DFT results

amorphous mixed oxide of indium, gallium and zinc in the atomic proportions 3:2:1, In atom (bonded to 5 O and 1 H; to 6 O without the defect; 2.17 Å from the defect) at interstitial H (charge -1; as H on metal; nearest metals In at 1.8 Å, In at 2.2 Å, Zn at 2.8 Å, In at 3.2 Å and Ga at 3.4 Å) by HSE06 on r²SCAN geometries (remark: such values missed their lab check, which had only other elements; a learned potential made the glass; usually not the lowest form at this charge) → quadrupole coupling constant C_Q of ¹¹⁵In -291 MHz
SiO2(101) (α-cristobalite, 4.9 single silanols/nm²), band of the Si-O stretch of O bonded to Hf and Si (mixed with the Hf-O stretch of O bonded to Hf and Si; motion of the slab's own bonds; one mode per cell) at the reacting site after the step O-Hf(C5H5)(OH)2* + H2O → O-Hf(OH)3* + CpH (earlier: HfCp(NMe2)3 binds at O-H and loses NMe2 as HNMe2, then H2O replaces the grafted group's NMe2 with OH, releasing HNMe2 (twice)), slab model with a cell area of 1.6 nm² by r²SCAN+rVV10 (remark: the product may have lower forms) → bond length averaged over the stretching bonds 1.604 Å, axial component of the bond's Cartesian interatomic force constant 26.6 eV/Å², assigned motion's contribution to the vibrational band 52 %